tetragonal Rb3CsTe2Cl8Br4 (P-4m2, tetragonal); r2SCAN+SOC; energy relative to the composition-weighted average of Cs2TeCl4Br2 and Rb2TeCl4Br2 in their I4/mmm forms 0.879 meV/atom
triclinic Mo3TiSe3Te5 (P1, triclinic), Ti(Mo)^0 (next to 1 Se and 5 Te), 24-atom cell; DFT (r2SCAN); N(E) within ~0.4 eV of EF 0.585 states/eV per atom